Simulation summary

vdW-DF predicts that sodium vanadium oxide (Na3VO4) [P-43m] (remark: without LO-TO splitting) has a highest zone-center phonon of 775 cm-1.
r2SCAN meta-GGA predicts that MgCd4O5 [I4/m] (-2% biaxial strain in the (100) plane) (remark: without LO-TO splitting) has a highest zone-center phonon of 467 cm-1.